Task: estimate the TPSS result for silicon carbide (P-6m2, #187) (remark: doubtful: it includes the strain energy of another functional's geometry).
Answer: ΔE (vs. P63mc phase) 1335 meV per atom

Q: What does LDA give for Ga2SnTe (I-42d)?
A: The G_VRH is 26.74 GPa, the Young's modulus (Voigt–Reuss–Hill average) is 67.56 GPa, the elastic constant C11 is 71.70 GPa, the elastic constant C12 is 36.78 GPa, the elastic constant C13 is 34.38 GPa and the elastic constant C33 is 73.02 GPa.

Task: estimate the PET-MAD-S 1.6 (machine-learned potential) result for ordered Rb0.5Li0.5I (Cmcm, #63).
Answer: mean atomic volume 39.8 Å^3/atom

Q: What does rSCAN give for vanadium disilicide (Fddd, #70) (remark: doubtful: it includes the strain energy of another functional's geometry)?
A: The ΔE (vs. P6422 phase) is 24.72 meV per atom.